Simulation summary

vdW-DF-cx gives AlCaPt2Sc(100) surface (I-4m2) (12.5 Å thick) an electron work function of 3.5 eV.
DD-r2SCANH predicts that Co(Fe) in Fe2O5Ti (C2/c) (1 of 8 replaced) has a theoretical width of the largest electronic gap close to EF of 1.671 eV, a theoretical energy gap between occupied and unoccupied states of 1.671 eV, a total spin moment ms of the cell of 1 μB and a largest local spin magnetic moment μ_spin of 3.946 μB. In experiments on undoped Fe2O5Ti (Cmcm), the band gap is 2.1 eV.